Simulation summary

At the RPBE + transition-state theory with r2SCAN vibrations level, a Si vacancy in TiSi2 in No. 70 (cell axes in order of increasing length a, b, c) (remark: the same calculation in r2SCAN missed its lab check on diffusion in compounds) shows a log10(D_defect,c / cm² s⁻¹) at 300 °C of -7.9. At the PBEsol + transition-state theory with r2SCAN vibrations level, interstitial Al in Zr4Al3 in P6/mmm (remark: the same calculation in r2SCAN missed its lab check on diffusion in compounds; a lower path may exist) shows a log10 of the defect diffusivity in the basal plane in cm²/s at 300 °C of -4.6. At the r2SCAN + transition-state theory with r2SCAN vibrations level, Ti on Si's site paired with one Si vacancy in TiSi in Pnma (remark: this method missed its lab check on diffusion in compounds; a lower path may exist; uses lower magnetic states in which it wasn't relaxed) shows a log10(D_defect,c / cm² s⁻¹) at 300 °C of -28.4. According to PBEsol + transition-state theory with r2SCAN vibrations, a Pt vacancy in Pt2Al3 in No. 164 (remark: the same calculation in r2SCAN missed its lab check on diffusion in compounds; a lower path may exist) has a log10(D_defect,c / cm² s⁻¹) at 300 °C of -26.9.